Computed values

Task: estimate the DFT (PBEsol) result for Sn₂BiSbSe₅ in Cmc2₁.
Answer: energy of formation -0.28 eV/atom

Q: What does r2SCAN meta-GGA give for an atomically thin sheet of zirconium silicon telluride (+3% uniaxial strain along a shortest lattice vector, other dimensions held) (remark: doubtful)?
A: The energy relative to the unstrained cell is 11.22 meV/atom.

Task: estimate the rVV10 result for GaBNP in Cmm2 (remark: doubtful).
Answer: hole mass (harmonic mean over directions) 0.811 m_e

Task: estimate the r2SCAN meta-GGA result for SnGe₆Se₃S₂Te₂ in Imm2.
Answer: longest distance from S to its first shell of neighbours 3.291 Å